DFT results

## InGa4N3Sb2 in Imm2
DFT-LDA results
remark: doubtful: it includes the strain energy of another functional's geometry
E_form: -0.2 eV atom⁻¹

## Pt2CuAl4 in I4/mmm, tetragonal
EAM (force field) results
remark: without LO-TO splitting
ω_max(Γ): 298 cm⁻¹

## CeFeSi2 in Cmcm
GGA-PBEsol results
density of electronic states g(E) within roughly 0.2 eV on either side of the Fermi level: 1.231 states/eV per atom

## AgAu2Fe4 in Cmmm
PET-OMat-S (machine-learned potential) results
min. optical phonon freq. at Γ (imag. as negative): 21.34 cm⁻¹

## GaBPAs in R3m, rhombohedral
BEEF-vdW results
remark: without LO-TO splitting
ω_max(Γ): 696 cm⁻¹

## Cs2PbClI3 in Immm, orthorhombic
GGA-PBEsol results
electron band mass: 0.20 m_e

## Zr2Co2Li in Immm, orthorhombic
mBEEF results
spectral reflectance at 589 nm: 54.91 %
index of refraction at 589 nm: 3.288
absorption index k at 589 nm: 3.283
index of refraction at 193 nm: 0.839
absorption index k at 193 nm: 2.251

## YFe2Al2 in I4/mmm
HSE results
remark: doubtful: it relaxed to a cell whose proportions differ from the given one's by over 8%
magnetic moment: 1.1 Bohr magnetons per atom

## CrFe2Ni5 in I4/mmm, tetragonal, -2% biaxial strain in the (001) plane
r²SCAN results
remark: doubtful: it relaxed to a cell whose proportions differ from the given one's by over 8%
magnetic moment: 1.6 Bohr magnetons per atom

## ordered Mg0.2Zn0.8S0.2Te0.8 in I-4m2, tetragonal, +3% uniaxial strain along [110]
DFT-LDA results
electron band mass: 0.10 m_e

## V2Sn3S6Se4 in P3m1, trigonal, +3% uniaxial strain along [11-20]
HSE06+D3(BJ) results
magnetic moment: 0.1 Bohr magnetons per atom

## Cd3Zn2Se3TeS in Cm
GLLB-SC results
hole conductivity effective mass (directional harmonic mean): 0.542 m_e

## TiTaO4 in P2/c, monoclinic
HSE results
magnetic moment: 0.2 Bohr magnetons per atom

## Sr2La2NiW2O12 in R-3m, rhombohedral
PBEsol+DMFT results
largest local d moment surviving at long times in the paramagnet: 1.820 μB
largest instantaneous d-electron local moment: 1.876 μB

## HfSb in Cmcm, orthorhombic
PET-OMat-S (machine-learned potential) results
E_form: -0.5 eV atom⁻¹

## NaCuGa2Te4 in I-42m
r²SCAN results
remark: doubtful: the gap is so narrow that the bands may be inverted
hole conductivity effective mass (directional harmonic mean): 0.177 m_e

## VTe5 in Cmcm
BEEF-vdW results
E_form: -0.1 eV atom⁻¹

## GeC in P3m1, trigonal, at 6 GPa
GFN1-xTB (tight binding) results
atomic volume: 12 Å^3/atom

## C20H12F2N4O4 in C2/c, monoclinic, +0.5% biaxial strain in the (100) plane
rVV10 results
theoretical minimum direct energy gap: 1.460 eV

## UNi2P2 in I4/mmm, tetragonal, +0.75% uniaxial strain along [110]
PET-OMat-S (machine-learned potential) results
atomic volume: 14 Å^3/atom

## SnSb2O6 in C2/c, monoclinic, -1.6% biaxial strain in the (001) plane
r²SCAN results
atomic volume: 13 Å^3/atom

## Li7TaO6 in R3, rhombohedral, +0.75% shear strain between [0001] and [11-20]
DSH results
theoretical band gap Eg: 7.8 eV

## Hf4TiV in Amm2, orthorhombic
DFT-LDA results
magnetic moment: 0.3 Bohr magnetons per atom

## Sn3S2Se2Te2 in P3m1
vdW-DF results
atomic volume: 31 Å^3/atom

## ZrAlFe2Ir2Ga2 in P-4m2, tetragonal
r²SCAN results
theoretical band gap Eg: 0.0 eV

## Ti7Sn in I4/mmm, tetragonal
r²SCAN results
remark: doubtful
magnetic moment: 0.1 Bohr magnetons per atom

## Y2Au4In3 in P-3m1, trigonal
vdW-DF3-opt1 results
atomic volume: 21 Å^3/atom

## ZrMoN2 in P4/mmm, tetragonal
MACE-MPA-0 (machine-learned potential) results
remark: without LO-TO splitting
ω_max(Γ): 419 cm⁻¹

## Ba2AgSbO6 in I4/m, tetragonal, +2.4% uniaxial strain along [001], other dimensions held
r²SCAN results
theoretical band gap Eg: 1.0 eV

## C18H12ClN3O3 in P-1, triclinic
rVV10 results
remark: without LO-TO splitting
ω_max(Γ): 3208 cm⁻¹

## ZnAl3AsTe4 in P1
PET-OMAD-S (machine-learned potential) results
incompressibility: 37 GPa

## HfNb4 in C2/m, monoclinic
r2SCAN+SOC results
atomic volume: 19 Å^3/atom